Simulation summary

When the reaction SiHCl3(g) → SiHCl2* + Cl* (dissociative adsorption) at the two atoms of one dimer (bare Si and bare Si) on otherwise H-covered Si(001) with a (2×1) reconstruction (periodic surface cell, 2.36 nm²) is calculated with r²SCAN+rVV10, the Si-Si bond length of the newly formed bond in the product is 2.34 Å and the Cl–Si distance for the bond formed in the reaction, in the product is 2.08 Å.